DFT results

crystal	symmetry	functional	shear modulus (Hill average) [GPa]	Young's modulus (Hill average) [GPa]	highest zone-centre vibration of the computed cell [cm⁻¹]	Poisson's ratio (Hill average)	longitudinal speed of sound in a polycrystal [km/s]	transverse speed of sound in a polycrystal [km/s]
Ag6AlGaMg8	No. 139	SevenNet-l3i5 (machine-learned potential)	11.16	31.41	246.0	0.407	3.712	1.466